{"compound": "AlB5Sb5As", "space_group": "Pm", "method": "r2SCAN+D3(BJ)", "remark": "doubtful: it includes the strain energy of another functional's geometry", "E_f [eV per atom]": 0.24}
{"compound": "La2Y2Ge2O", "space_group": "#139", "method": "DFT (PBEsol)", "E_f [eV per atom]": -1.47}